Calculations on CsNaNiH6 (cesium sodium nickel hydride) [#149] with r²SCAN yield a nearest-neighbour Ni–H distance of 1.49 Å, a nearest-neighbour Na–H distance of 2.27 Å and a nearest-neighbour Cs–H distance of 2.92 Å. Calculations on C6H5ClN2O [#14] with r2SCAN+rVV10 yield a nearest-neighbour H–N distance of 1.02 Å, a nearest-neighbour C–H distance of 1.08 Å, a nearest-neighbour C–O distance of 1.24 Å, a nearest-neighbour C–N distance of 1.32 Å, a smallest carbon–carbon separation d_min of 1.39 Å and a nearest-neighbour C–Cl distance of 1.74 Å. Calculations on PdNi3Ti2ZrAs4 [#6] with r²SCAN yield a nearest-neighbour Ni–As distance of 2.33 Å, a nearest-neighbour Pd–As distance of 2.43 Å, a nearest-neighbour Ti–As distance of 2.49 Å and a nearest-neighbour Zr–As distance of 2.71 Å. With r²SCAN, we obtain for intermetallic La2IrCu3Sn4 [#115] a nearest-neighbour Cu–Sn distance of 2.55 Å, a nearest-neighbour Ir–Sn distance of 2.64 Å and a nearest-neighbour La–Ir distance of 3.39 Å. With r2SCAN+rVV10, we obtain for K2Sn3Cl8 (potassium tin chloride) [#12] a nearest-neighbour Sn–Cl distance of 2.66 Å and a nearest-neighbour K–Cl distance of 3.10 Å. Calculations on Ca6Ag5Si (calcium silver silicide) [#65] with r²SCAN yield a nearest-neighbour Ca–Si distance of 3.11 Å and a nearest-neighbour Ca–Ag distance of 3.14 Å. Calculations on CeBePuN3 (cerium beryllium plutonium nitride) [#11] with r²SCAN yield a nearest-neighbour Be–N distance of 1.69 Å, a nearest-neighbour Pu–N distance of 2.28 Å and a nearest-neighbour Ce–N distance of 2.46 Å. Calculations on K3Cu2CoF9 [P4/mmm] with r2SCAN+U yield a nearest-neighbour Cu–F distance of 1.91 Å, a nearest-neighbour Co–F distance of 2.02 Å and a nearest-neighbour K–F distance of 2.79 Å. Calculations on ordered Ta0.4375Nb0.5625 [#221] with r²SCAN yield a smallest niobium–niobium separation d_min of 2.86 Å and a nearest-neighbour Ta–Nb distance of 2.86 Å. Calculations on ordered Mg0.5Zn0.5Au [#225] with r²SCAN yield a nearest-neighbour Au–Zn distance of 2.77 Å and a nearest-neighbour Mg–Au distance of 2.77 Å. Calculations on Na2SrCdF6 [P21/c] with r²SCAN yield a nearest-neighbour Cd–F distance of 2.19 Å, a nearest-neighbour Na–F distance of 2.22 Å and a nearest-neighbour Sr–F distance of 2.35 Å. With r²SCAN, we obtain for intermetallic Tb4RhIn [#216] a nearest-neighbour Tb–Rh distance of 2.82 Å, a smallest indium–indium separation d_min of 3.18 Å and a nearest-neighbour Tb–In distance of 3.25 Å. With r²SCAN, we obtain for CsGaHP3O10 [Pca21] a nearest-neighbour H–O distance of 1.06 Å, a nearest-neighbour P–O distance of 1.49 Å, a nearest-neighbour Ga–O distance of 1.94 Å and a nearest-neighbour Cs–O distance of 3.09 Å. Calculations on intermetallic Sc8CuGa2 [#12] with r²SCAN yield a nearest-neighbour Sc–Cu distance of 2.68 Å and a nearest-neighbour Sc–Ga distance of 2.79 Å. With r²SCAN, we obtain for intermetallic Zr5Rh [#65] a nearest-neighbour Zr–Rh distance of 2.74 Å and a smallest zirconium–zirconium separation d_min of 3.06 Å. Calculations on Na3Sc3SnO8 (sodium scandium tin oxide) [#166] with r²SCAN yield a nearest-neighbour Sn–O distance of 2.08 Å, a nearest-neighbour Sc–O distance of 2.12 Å and a nearest-neighbour Na–O distance of 2.44 Å. Calculations on Ti9In3C2 (titanium indium carbide) [#164] with r²SCAN yield a nearest-neighbour Ti–C distance of 2.12 Å and a nearest-neighbour Ti–In distance of 2.98 Å. With r2SCAN+rVV10, we obtain for KCuZrTe3 (potassium copper zirconium telluride) [#11] a nearest-neighbour Cu–Te distance of 2.60 Å, a nearest-neighbour Zr–Te distance of 2.83 Å and a nearest-neighbour K–Te distance of 3.45 Å. Calculations on CrPb4Sb3O13 [#160] with r2SCAN+U yield a nearest-neighbour Sb–O distance of 1.95 Å, a nearest-neighbour Cr–O distance of 2.00 Å and a nearest-neighbour Pb–O distance of 2.27 Å. With r²SCAN, we obtain for Y2FeIr2 [Immm] a nearest-neighbour Fe–Ir distance of 2.53 Å and a nearest-neighbour Y–Ir distance of 2.94 Å. With r2SCAN+rVV10, we obtain for Ba3MnS5 (barium manganese sulfide) [#140] a nearest-neighbour Mn–S distance of 2.17 Å and a nearest-neighbour Ba–S distance of 3.10 Å. Calculations on C16H10CuN12 [#2] with r2SCAN+rVV10 yield a nearest-neighbour N–H distance of 1.03 Å, a nearest-neighbour C–H distance of 1.08 Å, a nearest-neighbour C–N distance of 1.17 Å and a nearest-neighbour Cu–N distance of 1.93 Å. With r²SCAN, we obtain for RbLiZnO2 (rubidium lithium zinc oxide) [#119] a nearest-neighbour Li–O distance of 1.98 Å, a nearest-neighbour Zn–O distance of 1.98 Å and a nearest-neighbour Rb–O distance of 3.13 Å. With r²SCAN, we obtain for intermetallic CaCu5 [#191] a smallest copper–copper separation d_min of 2.47 Å and a nearest-neighbour Ca–Cu distance of 2.92 Å. Calculations on Na4PbCe3S8 (sodium lead cerium sulfide) [#166] with r²SCAN yield a nearest-neighbour Ce–S distance of 2.81 Å, a nearest-neighbour Na–S distance of 2.89 Å and a nearest-neighbour Pb–S distance of 2.94 Å. Calculations on TlRbSiS3 [#12] with r2SCAN+rVV10 yield a nearest-neighbour Si–S distance of 2.08 Å, a nearest-neighbour Tl–S distance of 2.94 Å and a nearest-neighbour Rb–S distance of 3.33 Å. With r2SCAN+rVV10, we obtain for Rb3Ce2ScTe6 [C2/m] a nearest-neighbour Sc–Te distance of 3.00 Å, a nearest-neighbour Ce–Te distance of 3.20 Å and a nearest-neighbour Rb–Te distance of 3.58 Å. Calculations on intermetallic FrTl2In [#11] with r²SCAN yield a nearest-neighbour Tl–In distance of 3.13 Å and a nearest-neighbour Fr–Tl distance of 3.91 Å. With r²SCAN, we obtain for intermetallic Zr3RhIr2Ga3 [#189] a nearest-neighbour Rh–Ga distance of 2.57 Å, a nearest-neighbour Ir–Ga distance of 2.68 Å and a nearest-neighbour Zr–Ir distance of 2.79 Å. With r2SCAN+rVV10, we obtain for PmTeCl [#129] a nearest-neighbour Pm–Cl distance of 2.95 Å and a nearest-neighbour Pm–Te distance of 3.23 Å. Calculations on intermetallic ScMn2 [#227] with r²SCAN yield a smallest manganese–manganese separation d_min of 2.64 Å and a nearest-neighbour Sc–Mn distance of 3.10 Å. Calculations on Ni7InAs2 (nickel indium arsenide) [#139] with r²SCAN yield a nearest-neighbour Ni–As distance of 2.30 Å, a nearest-neighbour Ni–In distance of 2.63 Å and a smallest nickel–nickel separation d_min of 2.63 Å.